DFT results

Calculations on CrIr2Ru3 (space group Amm2, #38) with LDA (remark: doubtful: it includes the strain energy of another functional's geometry) yield a formation energy referenced to the Amm2 phases of CrRu5 and CrIr5 of -64.65 meV per atom.